Compound; System; Theory; Remark; ¹⁷O QCC (C_Q) [MHz]
low-density non-crystalline InGaZnO₄ (mass density 4.75 g/cm³); O atom (bonded to 3 In and 1 Zn at 2.09 to 2.23 Å), defect-free, melt-quenched sample 5; LAK on r2SCAN geometries; "such values missed their lab check; a learned potential made the glass; the sign means little, as η is near 1"; -1.81